DFT results

crystal, symmetry, system, theory, remark, result
"(010)-oriented β-Ga2O3 with a hydroxylated surface (terminal OH: 5.8 × 10¹⁴ cm⁻², bridging OH: 5.8 × 10¹⁴ cm⁻²)", -, "O atom (in C2H3O2; bonded to C, and to Ga of the surface; one of 2 alike) of the adsorbed product of the step OH* + AcOH → OAc* + H2O, coverage 0.73 per nm²", HSE06 ΔSCF on r²SCAN+rVV10 geometries, not checked against measurements; the product may have lower forms, "EB(O 1s) − EB(O 1s, O bonded to C in AcOH gas) -1.15 eV"
a-InZnO (In:Zn = 5:1), -, "O atom (neighbours Zn at 2.03 Å (which has 4 O), In at 2.15 Å (6 O), In at 2.15 Å (6 O), In at 2.39 Å (6 O)), defect-free, quenched sample 4", HSE06 ΔSCF on r²SCAN geometries, not checked against measurements; a learned potential made the glass, O 1s core-level shift (CLS) from the mean O binding energy in the pristine film -0.20 eV
a-HfO2-coated a-In3GaZn2O8, -, O atom (bonded to 1 In at 2.02 Å and 2 Hf at 2.05 to 2.17 Å; 2.3 Å from the defect's centre; 0.3 Å into the amorphous In3GaZn2O8 from the interface) at an O vacancy (charge +2; 0.7 Å into the amorphous In3GaZn2O8 from the interface) in a stack, HSE06 ΔSCF, atoms' shifts narrowly missed their lab check; one small model of the interface, "ΔBE (O 1s, same atom, with defect minus without) 0.78 eV"
cubic Y2O3, Ia-3, "oxygen vacancy neighboring silicon on the yttrium site, charge +3, on the Y site with 6 O at 2.25 to 2.33 Å, atom: O with 1 Si at 1.67 Å and 3 Y at 2.37 to 2.94 Å, 1.7 Å from the defect", r²SCAN ΔSCF, such values missed their lab check, "ΔBE(O 1s) vs. defect-free bulk 1.78 eV; O 1s BE shift due to initial-state effects, relative to the perfect lattice 1.51 eV; final-state contribution to the O 1s core-level shift relative to the perfect crystal 0.27 eV"
"bare NiSi(010), in the setting Pnma, whose b is the shortest axis", -, "O atom (bonded to C and Si, and to Si of the surface) of intact adsorbed Si(OEt)4, coverage 0.44 per nm²", r²SCAN ΔSCF on r²SCAN+rVV10 geometries, "not checked against measurements; the thin slab distorts; the surface is metastable, as it has a lower form", "core-level O 1s binding-energy shift (relative to O bonded to C and Si in gaseous Si(OEt)4, after adding the adsorbate-free surface's work function) 1.18 eV; initial-state part of the O 1s shift (relative to O bonded to C and Si in gaseous Si(OEt)4, after adding the adsorbate-free surface's work function) 3.65 eV; final-state (screening) part of the O 1s shift (relative to O bonded to C and Si in gaseous Si(OEt)4, after adding the adsorbate-free surface's work function) -2.47 eV"
uncovered (111) face of copper, -, "O atom (bonded to N, and to Cu of the surface) of intact adsorbed Co(CO)3(NO), coverage 1.14 per nm²", RPBE ΔSCF on r²SCAN+rVV10 geometries, not checked against measurements, ΔBE(O 1s) vs. O bonded to N in Co(CO)3(NO)(g) (adsorbate-free surface work function Φ added) -5.13 eV
SiO2 layer on the (110) surface of silicon, -, O atom (bonded to 2 Si at 1.64 to 1.67 Å with an angle of 141°; 2.6 Å from the defect's centre; 0.4 Å into the Si from the interface) at a Si vacancy (charge -1; spin moment 1 μB; 2.9 Å into the Si from the interface) in a stack, HSE06 ΔSCF, atoms' shifts narrowly missed their lab check; one small model of the interface; the mean of any spin-split line, "ΔBE (O 1s, same atom, with defect minus without) -0.28 eV"
amorphous In-Ga-Zn-O (In:Ga:Zn = 1:4:1), -, "O atom (neighbours Ga at 1.84 Å (which has 4 O), Ga at 1.87 Å (4 O), Ga at 1.88 Å (4 O); 2.55 Å from the defect) at an O vacancy (charge 0; the missing O was bonded to 3 Ga; nearest metals Ga at 1.4 Å, Ga at 1.7 Å, Ga at 2.4 Å, Ga at 3.5 Å and In at 3.6 Å)", r²SCAN ΔSCF, not checked against measurements; a learned potential made the glass, O 1s core-level shift (CLS) from the mean O binding energy in the pristine film 0.91 eV
(101)-oriented α-cristobalite SiO2 with a single-silanol surface concentration of 4.9 × 10¹⁴ cm⁻², -, "O atom (in C4H13N2O3Si; bonded to 2 O) of the adsorbed product of the step O-SiH(NMe2)2* + O3 → O-SiH(NMe2)(NMeCH2-OOOH)* (earlier: SiH(NMe2)3 binds at O-H and loses NMe2 as HNMe2), coverage 0.61 per nm²", r²SCAN ΔSCF on r²SCAN+rVV10 geometries, "not checked against measurements; the product may have lower forms; less sure, as electrons probably drifted into a level that the hole pulls down", core-level O 1s binding-energy shift relative to O bonded to 2 O in gaseous O3 -6.81 eV; screening contribution to the O 1s CLS vs. O bonded to 2 O in gas-phase O3 -2.28 eV
"dimerized Si(100) (2×1) with a monolayer of H, one on each dimer atom", -, "O atom (bonded to H, and to Si of the surface) of intact adsorbed OH, coverage 0.85 per nm²", PBEsol ΔSCF on r²SCAN+rVV10 geometries, not checked against measurements; a bond of the surface opens, O 1s BE shift from O with 2 bonded H neighbors in H2O vapor -3.12 eV
baddeleyite (ZrO2), -, "titanium on the zirconium site neighboring hafnium on the zirconium site, charge 0, atom: O with 2 Zr at 2.13 Å, 1 Hf at 2.20 Å and 1 Ti at 2.34 Å, 2.2 Å from the defect", HSE06 ΔSCF on r²SCAN geometries, such values missed their lab check, ΔEB(O 1s) relative to the same site in the perfect lattice -0.23 eV; O 1s binding energy minus its site-averaged value in the defect-free lattice 0.02 eV
uncovered (110) face of tungsten, -, "O atom (in C5H7CuO2; bonded to C and Cu, and to W of the surface) of the adsorbed product of the step Cu(acac)2 → Cu(acac)* + acac*, coverage 0.88 per nm²", r²SCAN ΔSCF on r²SCAN+rVV10 geometries, not checked against measurements; the product may have lower forms, "shift in O 1s core ionisation energy (binding energy plus adsorbate-free surface work function) relative to oxygen attached to 2 H in H2O gas -4.22 eV; O 1s binding-energy shift excluding final-state relaxation, with the pre-adsorption surface work function added (reference: O bonded to 2 H in gas-phase H2O) 1.40 eV; final-state (FS) term of the O 1s CLS (ref. O bound to 2 H in H2O gas, adsorbate-free surface WF added) -5.62 eV"
a-HfO2-coated a-SiO2, -, O atom (bonded to 1 H at 0.96 Å and 3 Hf at 2.21 to 2.62 Å; bonded to the added H; 1.7 Å into the amorphous HfO2 from the interface) at an O vacancy with added H (charge +3; 0.9 Å into the amorphous HfO2 from the interface) in a stack, HSE06 ΔSCF, atoms' shifts narrowly missed their lab check; one small model of the interface; includes a wider rearrangement of the stack; atoms move off their sites; the passivant doesn't stay bonded at the defect, "ΔBE (O 1s, same atom, with defect minus without) 1.88 eV"
Al2O3/In0.5Ga0.5As(001) with the substrate ending in a cation plane, -, O atom (bonded to 1 Si at 1.57 Å and 1 Al at 1.90 Å with an angle of 151°; bonded to the added Si; 0.4 Å into the amorphous Al2O3 from the interface) at a Ga dangling bond (backed by two As and one O) with Si in place of the Ga (charge +2; 0.9 Å into the In0.5Ga0.5As from the interface) in a stack, PBEsol ΔSCF on HSE06 geometries, atoms' shifts narrowly missed their lab check; one small model of the interface; the alloy is an ordered stand-in; includes a wider rearrangement of the stack; the defect has rebonded away from its first site, "ΔBE (O 1s, same atom, with defect minus without) 0.98 eV; O 1s initial-state shift referenced to the same atom without the defect 1.00 eV; screening part of the defect-induced O 1s core-level shift (same atom, with vs. without the defect) -0.02 eV"
uncovered (111) face of aluminum, -, "O atom (bonded to C and Al, and to Al of the surface) of intact adsorbed AlMe2(OiPr), coverage 0.91 per nm²", RPBE ΔSCF on r²SCAN+rVV10 geometries, not checked against measurements, "core-level O 1s binding-energy shift (relative to O bonded to C and Al in gaseous AlMe2(OiPr), after adding the adsorbate-free surface's work function) -0.60 eV"
clean (0001) face of Al2O3 in the alpha phase, -, "O atom (bonded to C; one of 3 alike) of intact adsorbed dicobalt hexacarbonyl tert-butylacetylene, coverage 0.73 per nm²", r²SCAN ΔSCF on r²SCAN+rVV10 geometries, "not checked against measurements; a bond of the surface opens; less sure, as electrons probably drifted into a level that the hole pulls down", core-level O 1s binding-energy shift (relative to O bonded to C in gaseous CCTBA) -0.03 eV; final-state (screening) part of the O 1s shift (relative to O bonded to C in gaseous CCTBA) -0.82 eV
a-InGaO (In:Ga = 1:1), -, "O atom (neighbours Ga at 1.97 Å (which has 6 O), In at 2.14 Å (6 O), In at 2.23 Å (6 O), In at 2.47 Å (5 O); 3.54 Å from the defect) at an O vacancy holding one H (charge -1; as H on metal; the missing O was bonded to 3 In and 1 Ga; nearest metals Ga at 1.7 Å, In at 2.0 Å, In at 2.4 Å, In at 2.7 Å and In at 2.9 Å)", LAK ΔSCF on r²SCAN geometries, "not checked against measurements; a learned potential made the glass; the structure isn't a minimum in HSE06; it may ionize in a larger cell; metals trap two of the electrons, and in HSE06 such forms are almost never as stable as charge +1; without the cell's charged background, about 0.2 eV higher per unit of positive charge", O 1s core-level shift (CLS) from the mean O binding energy in the pristine film -1.00 eV
HfO2/SiO2 on Si0.5Ge0.5(001) pseudomorphically strained to Si, -, O atom (bonded to 1 Si at 1.71 Å and 3 Hf at 2.26 to 2.33 Å; 2.0 Å into the amorphous HfO2 from the SiO2/HfO2 interface nearest the channel's upper face) in a stack, PBEsol ΔSCF on HSE06 geometries, atoms' shifts narrowly missed their lab check; one small model of the interface; the alloy is an ordered stand-in; a final state kept from drawing electrons into an empty level; includes this model's interface dipole, "O 1s binding energy minus its mean inside the amorphous SiO2 on the top side of the channel -0.31 eV; initial-state component of the O 1s binding-energy shift, referenced to the average peak position inside the a-SiO2 on the channel's top surface 0.60 eV; final-state (FS) part of the oxygen 1s photoemission shift, measured from the average line inside the amorphous SiO2 atop the channel -0.91 eV"
monoclinic HfO2, P2_1/c, "sulfur on the oxygen site neighboring lutetium on the hafnium site, charge +3, on the O site with 3 Hf at 2.04 to 2.14 Å, atom: O with 1 S at 1.58 Å, 1 Hf at 2.21 Å and 1 Lu at 2.33 Å, 1.6 Å from the defect", r²SCAN ΔSCF, such values missed their lab check, ΔEB(O 1s) relative to the same site in the perfect lattice 3.21 eV; O 1s binding energy minus its site-averaged value in the defect-free lattice 2.96 eV; initial-state contribution to the O 1s core-level shift relative to the same site in the perfect crystal 3.05 eV; final-state contribution to the O 1s core-level shift relative to the same site in the perfect crystal 0.16 eV
a-GaZnO (Ga:Zn = 1:1), -, "O atom (neighbours Ga at 1.82 Å (which has 4 O), Ga at 1.83 Å (4 O), Zn at 1.93 Å (4 O)), defect-free, quenched sample 5", LAK ΔSCF on r²SCAN geometries, not checked against measurements; a learned potential made the glass, O 1s core-level shift (CLS) from the mean O binding energy in the pristine film 0.26 eV
clean wz-ZnO(10-10) surface, -, "O atom (in C5HF6O2; bonded to C, and to Zn of the surface; one of 2 alike) of reacted hexafluoroacetylacetone (enol) (split into C5HF6O2 (on Zn) and H (on O)), coverage 0.75 per nm²", PBEsol ΔSCF on r²SCAN+rVV10 geometries, not checked against measurements; other products may be lower, O 1s chemical shift relative to O bonded to C in gas-phase Hhfac -1.68 eV
amorphous In-Ga-Zn-O (In:Ga:Zn = 2:1:3), -, "O atom (neighbours Zn at 1.98 Å (which has 3 O), In at 2.09 Å (5 O), In at 2.18 Å (6 O), In at 2.18 Å (4 O); 2.59 Å from the defect) at an O vacancy holding one H (charge +1; as H on metal; the missing O was bonded to 2 In and 2 Zn; nearest metals Zn at 1.8 Å, In at 2.0 Å, In at 2.5 Å, Zn at 2.7 Å and In at 3.5 Å)", LAK ΔSCF on r²SCAN geometries, "not checked against measurements; a learned potential made the glass; without the cell's charged background, about 0.2 eV higher per unit of positive charge", O 1s core-level shift (CLS) from the mean O binding energy in the pristine film 0.06 eV
clean Cu2O(111) surface, -, "O atom (in C2F3O2; bonded to C; accepting an H bond from O) of reacted CF3COOH (split into C2F3O2 (on Cu) and H (on O)), coverage 0.81 per nm²", r²SCAN ΔSCF on r²SCAN+rVV10 geometries, "not checked against measurements; another termination may be more stable; the surface is metastable, as it has a lower form; includes a rearrangement of the slab; other products may be lower; less sure, as electrons probably drifted into a level that the hole pulls down", "EB(O 1s) − EB(O 1s, O bonded to C in CF3COOH gas) -2.42 eV; screening contribution to the O 1s binding energy shift with respect to O bound to C in gaseous CF3COOH -2.14 eV"
amorphous In-Ga oxide (In:Ga = 1:2), -, "random atom, defect-free", LAK ΔSCF on r²SCAN geometries, not checked against measurements; a learned potential made the glass, "site-averaged O 1s CLS (64 sites, site BE minus mean O BE in the defect-free film) -0.02 eV; minimum ΔEB(O 1s) over 64 sites, referenced to the mean for O in the defect-free film -0.88 eV; shift in O 1s core-electron binding energy (ΔCEBE) from the O average of the film without defects, maximum of 64 sites 1.14 eV; 1σ spread of the O 1s core-level binding-energy shift over 64 sites 0.45 eV; O 1s ⟨ΔEb⟩ over the 12 sites with bonds to 3 Ga (zero at the mean O binding energy of the film without defects) 0.33 eV; O 1s core-level binding energy shift relative to the O average in the defect-free film, averaged over the 16 sites bonded to 2 In and 1 Ga -0.22 eV"
a-GaZnO (Ga:Zn = 1:5), -, "O atom (neighbours Zn at 1.88 Å (which has 4 O), Zn at 1.89 Å (3 O), Zn at 1.95 Å (4 O), Zn at 2.09 Å (5 O); 2.82 Å from the defect) at interstitial H (charge -1; as H on metal; nearest metals Zn at 1.6 Å, Zn at 1.8 Å, Zn at 3.0 Å, Zn at 3.0 Å and Zn at 3.2 Å)", r²SCAN ΔSCF, "not checked against measurements; a learned potential made the glass; usually not the lowest form at this charge; without the cell's charged background, about 0.2 eV higher per unit of positive charge", O 1s core-level shift (CLS) from the mean O binding energy in the pristine film -0.41 eV
bare Co(0001), -, "O atom (in ClMoO2; bonded to Mo, and to 2 Co of the surface) of the adsorbed product of the step MoO2Cl2 → MoO2Cl* + Cl*, coverage 1.19 per nm²", RPBE ΔSCF on r²SCAN+rVV10 geometries, not checked against measurements; the product may have lower forms, ΔBE(O 1s) vs. O bonded to Mo in MoO2Cl2(g) (adsorbate-free surface work function Φ added) -3.03 eV
amorphous In-Ga-Zn oxide (In:Ga:Zn = 3:1:1), -, "O atom (neighbours Zn at 2.18 Å (which has 5 O), In at 2.18 Å (5 O), In at 2.19 Å (6 O), In at 2.41 Å (5 O); 3.36 Å from the defect) at an O vacancy with one H 2.8 Å away (charge -1; as H on metal; the missing O was bonded to 3 In and 1 Ga; the metals nearest to the vacant site are Ga at 1.4 Å, In at 2.0 Å, In at 2.5 Å, In at 3.6 Å and Ga at 3.9 Å)", r²SCAN ΔSCF, "not checked against measurements; a learned potential made the glass; metals trap two of the electrons, and in HSE06 such forms are almost never as stable as charge +1; without the cell's charged background, about 0.2 eV higher per unit of positive charge", O 1s core-level shift (CLS) from the mean O binding energy in the pristine film -0.34 eV
NH-terminated TiN(111) (1 ML of NH on the sites of the next N layer), -, "O atom (bonded to H and C; accepting an H bond from N, donating an H bond to O) of intact adsorbed hexafluoroacetylacetone (enol), coverage 1.08 per nm²", RPBE ΔSCF on r²SCAN+rVV10 geometries, not checked against measurements; an idealized termination; a bond of the surface opens, "core-level O 1s binding-energy shift (relative to O bonded to H and C in gaseous Hhfac, after adding the adsorbate-free surface's work function) -4.39 eV"
o-phase Hf0.5Zr0.5O2(100) on an amorphous SiO2 layer, -, O atom (bonded to 1 Si at 1.59 Å and 1 Hf at 2.03 Å with an angle of 119°; 2.6 Å from the defect's centre; 1.1 Å into the amorphous SiO2 from the interface) at an O vacancy with added N (charge +1; 0.6 Å into the orthorhombic Hf0.5Zr0.5O2 from the interface) in a stack, r²SCAN ΔSCF on HSE06 geometries, atoms' shifts narrowly missed their lab check; one small model of the interface; the alloy is an ordered stand-in; includes a wider rearrangement of the stack, "ΔBE (O 1s, same atom, with defect minus without) 0.24 eV"
a-InZnO (In:Zn = 1:5), -, "O atom (neighbours Zn at 1.84 Å (which has 4 O), Zn at 1.98 Å (4 O), Zn at 2.05 Å (5 O), In at 2.16 Å (6 O)), defect-free, quenched sample 3", HSE06 ΔSCF on r²SCAN geometries, not checked against measurements; a learned potential made the glass, O 1s core-level shift (CLS) from the mean O binding energy in the pristine film -0.61 eV
amorphous Al2O3 on amorphous SiO2, -, O atom (bonded to 3 Al at 1.74 to 1.91 Å; 3.6 Å from the defect's centre; 1.5 Å into the amorphous Al2O3 from the interface) at an O vacancy with added 2 F (charge 0; 0.2 Å into the amorphous Al2O3 from the interface) in a stack, r²SCAN ΔSCF on HSE06 geometries, atoms' shifts narrowly missed their lab check; one small model of the interface, "ΔBE (O 1s, same atom, with defect minus without) -0.40 eV"
SiO2/GaN(1-100), -, O atom (bonded to 1 Si at 1.60 Å and 1 Ga at 1.83 Å with an angle of 126°; 5.1 Å from the defect's centre; 0.9 Å into the amorphous SiO2 from the interface) at an N vacancy (charge -1; 3.4 Å into the GaN from the interface) in a stack, r²SCAN ΔSCF on HSE06 geometries, atoms' shifts narrowly missed their lab check; one small model of the interface, oxygen 1s binding energy minus its average over the interior of the amorphous SiO2 lacking the defect -1.73 eV